With DFT (r2SCAN), we obtain for rubidium carbonate (space group P2$_1$/c, no. 14) a cohesive energy of 4.82 eV per atom.